Computed values

At the revPBE+D3(BJ) level, an ultrathin sheet of AsPSe2Te (uniaxially strained in-plane by +1.5%, normal to a shortest lattice vector) (remark: doubtful: the k-points may have missed a band edge, or a crossing of bands) shows an ionization potential of 4.56 eV.
At the PBE level, the tungsten molybdenum oxide W2MoO9 (space group Cmmm) (+2% strain along [100], no Poisson relaxation) (remark: doubtful) shows an elastic strain energy of 6.421 meV atom⁻¹.